{"compound": "ordered Sb2S0.5Te2.5", "system": "two-dimensional crystal", "method": "DFT-PBEsol", "unit cell dimension a [Å]": 4.171, "b lattice parameter [Å]": 7.205, "geometric thickness (center to center of the outermost atoms) [Å]": 7.338}
{"compound": "hexagonal NiPdLa2Sb2(11-20) slab", "space_group": "P-6m2", "system": "d_slab = 6.7 Å", "method": "DFT-PBEsol", "remark": "doubtful: the gap is so narrow that the bands may be crossed or inverted", "calculated direct band gap [eV]": 0.145}
{"compound": "tetragonal Pd3Fe", "space_group": "I4/mmm", "system": "neutral Vac_Pd (site 3 of 3), supercell size: 32 atoms", "method": "DFT-PBEsol", "density of states within about 0.4 eV of the Fermi energy [states/eV per atom]": 0.872, "degree of spin polarisation around E_F [%]": -38.19, "total spin magnetic moment of the cell [μ_B]": 33.15, "maximum spin magnetic moment on a single atom [μ_B]": 3.325}
{"compound": "tetragonal AuCuRb2Cl6", "space_group": "I4/mmm", "system": "neutral Vac_Au, supercell size: 40 atoms", "method": "ωB97X", "remark": "doubtful", "calculated widest band gap in the vicinity of the Fermi level [eV]": 4.308, "calculated gap between the highest occupied and lowest unoccupied levels [eV]": 4.308}
{"compound": "CsHSe", "system": "(100) surface slab, approximately 10 Å thick, indexed in the unit cell of the ordered structure", "method": "DFT-PBEsol", "electron affinity χ [eV]": 1.51}
{"compound": "WMoIrAg", "space_group": "Pmm2", "system": "neutral Mo-on-W antisite (next to 6 Ag, 2 Ir and 4 W), 32-atom cell", "method": "DFT (r2SCAN)", "average nearest-neighbor outward relaxation at the defect site [Å]": 0.001, "greatest distance moved by any host atom [Å]": 0.010}
{"compound": "tetragonal Zn4VTi", "space_group": "P4/mmm", "method": "MACE-MPA-0 (machine-learned potential)", "ΔE_f [eV/atom]": -0.07}
{"compound": "CaCoF4", "space_group": "I41/a", "system": "(001) surface, 8.2 Å film", "method": "r2SCAN+rVV10", "specific surface energy [J/m^2]": 0.79}
{"compound": "orthorhombic Rh4Ir5", "space_group": "Immm", "method": "DFT (r2SCAN)", "unit cell dimension a [Å]": 2.704, "b lattice parameter [Å]": 8.115, "lattice constant c [Å]": 11.47, "ρ_calc [g cm⁻³]": 18.11, "average nearest-neighbour interatomic distance [Å]": 2.692, "separation of the closest pair of atoms [Å]": 2.690}
{"compound": "trigonal Mo3TaS7Se", "space_group": "P3m1", "system": "As_Se, 1 out of 4", "method": "rVV10", "density of states within about 0.4 eV of the Fermi energy [states/eV per atom]": 0.325}
{"compound": "orthorhombic AlCoNb(100) slab", "space_group": "Pnma", "system": "d_slab = 9.0 Å", "method": "hybrid DFT (HSE06)", "density of states within about 0.2 eV of the Fermi energy [states/eV per atom]": 0.482}
{"compound": "tetragonal Y3Mg2Ca", "space_group": "P4/mmm", "method": "PET-OMAD-S (machine-learned potential)", "G_VRH [GPa]": 18.39, "aggregate Young's modulus Y (VRH) [GPa]": 46.37, "elastic stiffness constant C11 [GPa]": 49.78, "elastic stiffness constant C12 [GPa]": 20.84, "elastic stiffness constant C13 [GPa]": 27.83, "elastic stiffness constant C33 [GPa]": 38.91}
{"compound": "beta-V2Cu3O8", "system": "S_O (site 1 of 4), 1 out of 16", "method": "HSEsol", "remark": "not the ground state", "calculated widest band gap in the vicinity of the Fermi level [eV]": 2.076, "calculated gap between the highest occupied and lowest unoccupied levels [eV]": 2.076, "total spin magnetic moment of the cell [μ_B]": 6, "maximum spin magnetic moment on a single atom [μ_B]": 0.765, "experimental value": "undoped V2Cu3O8 (phase not stated): band gap 2.28 eV (hydrothermal sample, PVP-assisted)"}
{"compound": "NiCu3", "space_group": "R-3m", "system": "(11-20) surface, 6.2 Å film", "method": "DFT-PBEsol", "specific surface energy [J/m^2]": 2.17}
{"compound": "BaPd2InGe", "space_group": "P4/nmm", "system": "(100) surface, 4.5 Å film", "method": "HSEsol", "WF [eV]": 3.12}
{"compound": "Co3Si2Ge2", "space_group": "Cm", "method": "DFT (r2SCAN)", "ΔE_f [eV/atom]": -0.09}
{"compound": "tetragonal MnCs2F2Cl4", "space_group": "I4/mmm", "system": "neutral H_i, 36-atom host supercell, chemical potentials taken from the elemental phases", "method": "hybrid DFT (HSE06)", "remark": "doubtful: it includes the strain energy of another functional's geometry", "E_form [eV]": 2.18}
{"compound": "orthorhombic Ag2GeSSe2", "space_group": "Cmc21", "method": "PET-OMat-S (machine-learned potential)", "compression modulus [GPa]": 44}
{"compound": "YCrFeCoC", "space_group": "Pmmm", "method": "PBEsol+DMFT", "largest long-lived d-shell local moment in the paramagnetic state [μ_B]": 1.560, "max. d-shell μ_inst [μ_B]": 2.385}
{"compound": "cubic Ga12Mn", "space_group": "Im-3", "system": "Fe_Mn, 1 out of 4", "method": "PET-OMat-S (machine-learned potential)", "substitution energy [eV]": 0.25}
{"compound": "tetragonal Sn2Pb3SeTe4(100) slab", "space_group": "I4/mmm", "system": "d_slab = 8.9 Å", "method": "MACE-MPA-0 (machine-learned potential)", "specific surface energy [J/m^2]": 0.17}
{"compound": "monoclinic Ga2Ag7Au2(010) slab", "space_group": "C2/m", "system": "d_slab = 12.0 Å", "method": "hybrid DFT (HSE06)", "density of states within about 0.2 eV of the Fermi energy [states/eV per atom]": 0.293}
{"compound": "ScCo", "space_group": "Pm-3m", "system": "(110) surface, 8.7 Å film", "method": "PET-OMat-S+D3(BJ) (machine-learned potential)", "specific surface energy [J/m^2]": 2.15}
{"compound": "PdRh2Se4", "space_group": "I41/amd", "system": "neutral Rh vacancy, 28-atom cell, from the pure elements", "method": "DFT (LDA)", "remark": "doubtful: it includes the strain energy of another functional's geometry", "E_form [eV]": 2.12}
{"compound": "tetragonal FeIrCaGe2", "space_group": "I-4m2", "system": "Sc_Ca, 1 out of 5", "method": "PBEsol+DMFT", "largest long-lived d-shell local moment in the paramagnetic state [μ_B]": 1.620, "max. d-shell μ_inst [μ_B]": 2.208}
{"compound": "NbCu2", "space_group": "I4/mmm", "system": "(100) surface, 8.1 Å film", "method": "DFT (r2SCAN)", "specific surface energy [J/m^2]": 2.23}
{"compound": "monoclinic Al3Y2Si2(100) slab", "space_group": "C2/m", "system": "d_slab = 14.9 Å", "method": "HISS", "density of states within about 0.2 eV of the Fermi energy [states/eV per atom]": 0.332}
{"compound": "trigonal Al2CuCo3(11-20) slab", "space_group": "P3m1", "system": "d_slab = 3.9 Å", "method": "DFT-PBEsol", "specific surface energy [J/m^2]": 2.06}
{"compound": "Sc6As5Te", "space_group": "C2/m", "method": "MS1", "density of states within about 0.4 eV of the Fermi energy [states/eV per atom]": 0.211}
{"compound": "Mg5Rh6Bi", "space_group": "C2/m", "system": "neutral Mg-on-Rh antisite (8-fold site), 36-atom cell, from the pure elements", "method": "r2SCAN+D3(BJ)", "E_form [eV]": 0.59}
{"compound": "SrLaAuSTe2", "space_group": "Cmcm", "system": "(010) surface, 14.4 Å film", "method": "hybrid DFT (HSE06)", "electron affinity χ [eV]": 2.72}
{"compound": "orthorhombic Bi2ZnCaBa(100) slab", "space_group": "Cmc21", "system": "d_slab = 9.5 Å", "method": "r2SCAN+SOC", "remark": "doubtful: it includes the strain energy of another functional's geometry", "specific surface energy [J/m^2]": 0.62}